Calculations on Fe2P-type dinickel phosphide (crystal structure from r2SCAN) with LAK yield an areal ballistic conductance for transport normal to the (0001) plane of 0.545 ×10¹⁵ S/m², an areal ballistic conductance for transport normal to the (10-10) plane of 0.592 ×10¹⁵ S/m², an areal ballistic conductance for transport normal to the (11-20) plane of 0.608 ×10¹⁵ S/m² and an areal ballistic conductance for transport normal to the (10-11) plane of 0.555 ×10¹⁵ S/m².

Calculations on low-temperature Ni3Sn2 (geometry optimized at the r²SCAN level, axis convention b < a < c) with r2SCAN yield an areal ballistic conductance for transport normal to the (001) plane of 0.420 ×10¹⁵ S/m², an areal ballistic conductance for transport normal to the (100) plane of 0.652 ×10¹⁵ S/m², an areal ballistic conductance for transport normal to the (010) plane of 0.485 ×10¹⁵ S/m², an areal ballistic conductance for transport normal to the (110) plane of 0.527 ×10¹⁵ S/m², an areal ballistic conductance for transport normal to the (101) plane of 0.569 ×10¹⁵ S/m² and an areal ballistic conductance for transport normal to the (011) plane of 0.463 ×10¹⁵ S/m².

Calculations on CuAu-type NbIr (crystal structure from r2SCAN) with LAK (remark: the lattice has imaginary phonons at 295 K in one or more functionals) yield an areal ballistic conductance for transport normal to the (001) plane of 1.10 ×10¹⁵ S/m², an areal ballistic conductance for transport normal to the (100) plane of 1.17 ×10¹⁵ S/m², an areal ballistic conductance for transport normal to the (110) plane of 1.31 ×10¹⁵ S/m², an areal ballistic conductance for transport normal to the (101) plane of 1.26 ×10¹⁵ S/m² and an areal ballistic conductance for transport normal to the (111) plane of 1.31 ×10¹⁵ S/m².

Calculations on B2 RuGa with r2SCAN (remark: not checked against measurements) yield an areal ballistic conductance for transport normal to the (001) plane of 1.23 ×10¹⁵ S/m², an areal ballistic conductance for transport normal to the (110) plane of 1.30 ×10¹⁵ S/m², an areal ballistic conductance for transport normal to the (111) plane of 1.31 ×10¹⁵ S/m² and a ⟨G/A⟩ in the ballistic limit, averaged over all plane normals of 1.29 ×10¹⁵ S/m².

With LAK, we obtain for B1 Cl6 Sc4 (Pbam, #55) (at the r2SCAN equilibrium geometry, lattice constants ordered c < a < b) an areal ballistic conductance for transport normal to the (001) plane of 0.246 ×10¹⁵ S/m², an areal ballistic conductance for transport normal to the (100) plane of 0.0360 ×10¹⁵ S/m², an areal ballistic conductance for transport normal to the (010) plane of 0.0386 ×10¹⁵ S/m², an areal ballistic conductance for transport normal to the (110) plane of 0.0410 ×10¹⁵ S/m², an areal ballistic conductance for transport normal to the (101) plane of 0.236 ×10¹⁵ S/m² and an areal ballistic conductance for transport normal to the (011) plane of 0.237 ×10¹⁵ S/m².

Calculations on intermetallic PdBe5 (F-43m, #216) (crystal structure from r2SCAN) with r²SCAN with spin–orbit coupling yield an areal ballistic conductance for transport normal to the (001) plane of 0.311 ×10¹⁵ S/m², an areal ballistic conductance for transport normal to the (110) plane of 0.301 ×10¹⁵ S/m² and an areal ballistic conductance for transport normal to the (111) plane of 0.300 ×10¹⁵ S/m².

With RPBE, we obtain for NiAs-type CuSn (P6_3/mmc, #194) (remark: not checked against measurements) an areal ballistic conductance for transport normal to the (0001) plane of 0.793 ×10¹⁵ S/m², an areal ballistic conductance for transport normal to the (10-10) plane of 0.835 ×10¹⁵ S/m², an areal ballistic conductance for transport normal to the (11-20) plane of 0.842 ×10¹⁵ S/m², an areal ballistic conductance for transport normal to the (10-11) plane of 0.807 ×10¹⁵ S/m² and a ⟨G/A⟩ in the ballistic limit, averaged over all plane normals of 0.808 ×10¹⁵ S/m².

Calculations on intermetallic MgCu4In (F-43m, #216) with r2SCAN (remark: not checked against measurements) yield an areal ballistic conductance for transport normal to the (001) plane of 0.846 ×10¹⁵ S/m², an areal ballistic conductance for transport normal to the (110) plane of 0.890 ×10¹⁵ S/m², an areal ballistic conductance for transport normal to the (111) plane of 0.852 ×10¹⁵ S/m² and a ⟨G/A⟩ in the ballistic limit, averaged over all plane normals of 0.872 ×10¹⁵ S/m².

Calculations on the scandium nickel boride ScNiB4 (Pbam, #55) (at the r2SCAN equilibrium geometry, lattice constants ordered c < a < b) with PBEsol yield an areal ballistic conductance for transport normal to the (001) plane of 0.575 ×10¹⁵ S/m², an areal ballistic conductance for transport normal to the (100) plane of 0.435 ×10¹⁵ S/m², an areal ballistic conductance for transport normal to the (010) plane of 0.306 ×10¹⁵ S/m², an areal ballistic conductance for transport normal to the (110) plane of 0.406 ×10¹⁵ S/m², an areal ballistic conductance for transport normal to the (101) plane of 0.548 ×10¹⁵ S/m² and an areal ballistic conductance for transport normal to the (011) plane of 0.563 ×10¹⁵ S/m².

Calculations on the scandium rhodium phosphide ScRh6P4 (P-6, #174) (crystal structure from r2SCAN) with PBEsol yield an areal ballistic conductance for transport normal to the (0001) plane of 0.357 ×10¹⁵ S/m², an areal ballistic conductance for transport normal to the (10-10) plane of 0.150 ×10¹⁵ S/m², an areal ballistic conductance for transport normal to the (11-20) plane of 0.155 ×10¹⁵ S/m² and an areal ballistic conductance for transport normal to the (10-11) plane of 0.312 ×10¹⁵ S/m².

With PBEsol, we obtain for the yttrium palladium silicide YPdSi (Pmmn, #59) (relaxed using the r2SCAN functional, a the shortest axis and b the longest) an areal ballistic conductance for transport normal to the (001) plane of 0.201 ×10¹⁵ S/m², an areal ballistic conductance for transport normal to the (100) plane of 0.382 ×10¹⁵ S/m², an areal ballistic conductance for transport normal to the (010) plane of 0.295 ×10¹⁵ S/m², an areal ballistic conductance for transport normal to the (110) plane of 0.369 ×10¹⁵ S/m², an areal ballistic conductance for transport normal to the (101) plane of 0.346 ×10¹⁵ S/m² and an areal ballistic conductance for transport normal to the (011) plane of 0.243 ×10¹⁵ S/m².

Calculations on Y2Ni2In (P4/mbm) (r2SCAN structure) with HSE06 yield an areal ballistic conductance for transport normal to the (001) plane of 0.447 ×10¹⁵ S/m², an areal ballistic conductance for transport normal to the (100) plane of 0.322 ×10¹⁵ S/m², an areal ballistic conductance for transport normal to the (110) plane of 0.342 ×10¹⁵ S/m², an areal ballistic conductance for transport normal to the (101) plane of 0.448 ×10¹⁵ S/m² and an areal ballistic conductance for transport normal to the (111) plane of 0.449 ×10¹⁵ S/m².